Calculated properties

hexagonal Co (space group P6<sub>3</sub>/mmc), freestanding 1.19 nm thick membrane with (0001) surface orientation, made, slab of 6 atomic layers, ordered N adlayer (9.6 atoms/nm²) on the top surface, 300 K, transport along [11-20]; r2SCAN on rescaled PBEsol geometries (remark: not checked against measurements; for the clean film: a lower magnetic state may have been missed); G<sub>bal</sub>/G<sub>bal</sub>,clean along the same crystal direction: 0.776